Simulation summary

Compound; Symmetry; Case; Functional; Result; expt.
ZnPt; P-6m2, #187; -; PBEsol; "density 15.12 g/cm³; mean distance to the nearest neighbour 2.625 Å; lattice constant a 2.837 Å; lattice constant c 4.103 Å; mean distance from the Zn site to its 12 nearest neighbours 2.731 Å"; -
cubic diamond (C); -; 12 GPa; LDA (VWN); calculated band gap 4.19 eV; C (diamond, Fd-3m) at ambient pressure: band gap 5.47 eV (300 K)